NaInCl4 (sodium tetrachloroindate) in I-4, #82 was studied in RPA@r²SCAN, where its formation energy equals -1.52 eV/atom.
Mg3ZnO4 in R-3m was studied in r2SCAN, where its formation energy equals -2.67 eV/atom.
Within r2SCAN, ScPOTeSe2 in P1, #1 is found to have a formation energy of -1.13 eV/atom.
TiZn2 in P-3m1, #164 was studied in WC, where its formation energy equals -0.16 eV/atom.
Ti2W2GeSi in P4mm was studied in rev-vdW-DF2 (remark: doubtful: it includes the strain energy of another functional's geometry), where its formation energy equals -0.31 eV/atom.
AuReO4 in I-4, #82 was studied in mBEEF, where its formation energy equals -1.03 eV/atom.
Within HSE06, Sc4Bi2AsTe in Cmmm, #65 is found to have a formation energy of -1.16 eV/atom.
BiYO3 in R-3 was studied in revTPSS (remark: doubtful: it includes the strain energy of another functional's geometry), where its formation energy equals -2.38 eV/atom.
SrCuSF in P4/nmm, #129 was studied in PET-MAD-S 1.6 (machine-learned potential), where its formation energy equals -2.34 eV/atom.
Within HSE06, ordered Ti0.5Zr0.5S0.5Se1.5 in P3m1, #156 (remark: doubtful: it includes the strain energy of another functional's geometry) is found to have a formation energy of -1.45 eV/atom.
ordered CdSn0.5Si0.5As2 in I-4, #82 was studied in BEEF-vdW, where its formation energy equals -0.11 eV/atom.
SrCO3 (strontium carbonate) in R3m, #160 was studied in PBEsol+D3(BJ), where its formation energy equals -2.52 eV/atom. In the lab, SrCO3 (Pnma) shows a formation enthalpy of -290.9 kcal/mol (298 K).
ordered CdCl1.5Br0.5 in Pmm2, #25 was studied in HSE06+D3(BJ), where its formation energy equals -1.23 eV/atom.
Within vdW-DF3-opt2, ordered Cs0.5K0.5H in R3m, #160 is found to have a formation energy of -0.26 eV/atom.
ordered Rb0.75Na0.25I2 in Cm, #8 was studied in rev-vdW-DF2 (remark: doubtful: it includes the strain energy of another functional's geometry), where its formation energy equals -1.24 eV/atom.
Within PET-OMat-S (machine-learned potential), ordered In0.4Al0.6As in R3m, #160 is found to have a formation energy of -0.36 eV/atom.
CaAuCuGe2 in I-4m2, #119 was studied in r²SCAN+rVV10, where its formation energy equals -0.43 eV/atom.
LuRhAu2 in P4/mmm, #123 was studied in r2SCAN, where its formation energy equals -0.76 eV/atom.
Within PBEsol, Co2AlRu3Cu2 in I4mm is found to have a formation energy of 0.05 eV/atom.
Li3CoNi5Ge3 in Imm2 was studied in r2SCAN, where its formation energy equals -0.28 eV/atom.
TiAu2Cu in P4mm, #99 was studied in LDA, where its formation energy equals -0.20 eV/atom.
Within HSE06, Ti2VRh in P4/mmm is found to have a formation energy of -0.54 eV/atom.
CdSiO3 (cadmium metasilicate) in R-3, #148 was studied in PBEsol, where its formation energy equals -2.11 eV/atom. In experiments on CdSiO3 (monoclinic, P21/c), the formation enthalpy is -1189 kJ/mol, or -2.465 eV/atom (298 K).
Within r2SCAN, CaScGa in P63/mmc is found to have a formation energy of -0.42 eV/atom.